First-principles data

Compound & System & Theory & Remark & ETS − EIS, with the reactants adsorbed separately as the initial state [eV] \\
\hline
reaction Ru(EtCp)(dmpd)* + H* → Ru(dmpd)* + EtCpH* on Ru(0001) precovered with 10.1 H per nm² & 1.59 nm² cell, EtCpH: 1-ethylcyclopentadiene, dmpd: 2,4-dimethylpentadienyl & r²SCAN+rVV10//rev-vdW-DF2 & the same calculation in rev-vdW-DF2 missed its lab check on clean surfaces' barriers; the search may have missed a lower arrangement of the layer; only an estimate, as no saddle converged & 1.73 \\
reaction MoO2Cl2* + SiCl3* → MoO2Cl* + SiCl4* on Mo/Si-terminated tetragonal MoSi2(110) & - & RPBE//rev-vdW-DF2 & - & 0.67 \\
the reaction C2H2* + O* → CHC* + OH* on Ni(111) & - & optB88-vdW//rev-vdW-DF2 & the same calculation in rev-vdW-DF2 missed its lab check & 1.61 \\
CH₂C(O)O* + O* → CHC(O)O* + OH* on Mo(321) & - & r²SCAN+rVV10//rev-vdW-DF2 & the same calculation in rev-vdW-DF2 missed its lab check & 1.31 \\
reaction Co(tmeda)Cl2* + H* → Co(tmeda)Cl* + HCl* on Al/Co-terminated CoAl(110) & tmeda: tetramethylethylenediamine & optB88-vdW//rev-vdW-DF2 & the same calculation in rev-vdW-DF2 missed its lab check; only an estimate, as no saddle converged & 1.24 \\
chlorine abstraction from CpTiCl3* by AlH(CH₃)₂* to yield CpTiCl2* and AlH(CH₃)₂Cl* on the Al-terminated (110) surface of γ-TiAl & - & RPBE//rev-vdW-DF2 & may include the slab's own magnetism; DFT didn't follow the whole path & 0.67 \\
CH₃OH* + Cl* → CH₃O* + HCl* on Rh(211) & - & rev-vdW-DF2 & this method missed its lab check; freeing the products takes more than this barrier; only an estimate, as no saddle converged; a reactant or product has no intact minimum & 1.30 \\
reaction Ta(N(CH3)2)* + H* → Ta* + HN(CH3)2* on Si-terminated TaSi2(10-12) & - & RPBE//rev-vdW-DF2 & the saddle is only one stage's, and another may be higher; DFT didn't follow the whole path & 1.82 \\
reaction 2 NH* → NH2* + N* on Mo/N-terminated β-Mo2N(001) & - & rev-vdW-DF2 & this method missed its lab check; a much lower path may exist & 2.13 \\
Langmuir–Hinshelwood step NH* + O* → OH* + N* on Si-terminated CoSi₂(111) & - & RPBE//rev-vdW-DF2 & - & 0.59 \\
WBr* + H* -> W* + HBr* on tungsten(110) & - & optB88-vdW//rev-vdW-DF2 & the same calculation in rev-vdW-DF2 missed its lab check; a lower minimum lies just before the saddle & 2.56 \\
the reaction SiN(CH3)2* + H* → HN(CH3)2* + Si* on Si-terminated Mo3Si(110) & - & optB88-vdW//rev-vdW-DF2 & the same calculation in rev-vdW-DF2 missed its lab check & 1.15 \\
CHCO* + O* → CCO* + OH* on Cu(111) & - & rev-vdW-DF2 & this method missed its lab check & 0.51 \\
formation of Al(CH₃CH(CH₂)CH₃)3Cl* and Cu* from Al(CH₃CH(CH₂)CH₃)3* and CuCl* on the Al-terminated (001) facet of θ-phase CuAl₂ & - & RPBE//rev-vdW-DF2 & only an estimate, as no saddle converged; further bonds break past the saddle & 1.46 \\
step in which adsorbed H₂O and adsorbed I react to give adsorbed HI and adsorbed OH on Ni/Si-terminated NiSi(111) & - & RPBE//rev-vdW-DF2 & - & 0.67 \\
the reaction Al(N(CH3)2)3* + ScCp2Cl* → Al(N(CH3)2)3Cl* + ScCp2* on Al/Sc-terminated Al3Sc(111) & - & optB88-vdW//rev-vdW-DF2 & the same calculation in rev-vdW-DF2 missed its lab check & 1.30 \\
reaction Ir(acac)* + O* → Ir* + CH3C(O)2CHC(CH3)O* on Ir(111) & acac: acetylacetonate & optB88-vdW//rev-vdW-DF2 & the same calculation in rev-vdW-DF2 missed its lab check; the saddle is only one stage's, and another may be higher; DFT didn't follow the whole path & 1.53 \\
the reaction Ta(CH3CH(CH2)CH3)I4* + H* → TaI4* + CH3CH(CH3)CH3* on Al-terminated Al3Ta(110) & - & optB88-vdW//rev-vdW-DF2 & the same calculation in rev-vdW-DF2 missed its lab check & 0.41 \\
*Al(N(CH₃)₂)2 + *RhCl(PF₃)₂ → *Al(N(CH₃)₂)2Cl + *Rh(PF₃)₂ step over the Al–Rh-terminated RhAl (110) facet & - & optB88-vdW//rev-vdW-DF2 & the same calculation in rev-vdW-DF2 missed its lab check; only an estimate, as no saddle converged; further bonds break past the saddle & 1.23 \\
step in which adsorbed WO₂Cl₂ and adsorbed SiCl₃ react to give adsorbed WO₂Cl and adsorbed SiCl₄ on Si-terminated tetragonal WSi₂(112) & - & rev-vdW-DF2 & this method missed its lab check; a lower path, on which other bonds change too, may exist; a much lower path may exist; further bonds break past the saddle & 1.50 \\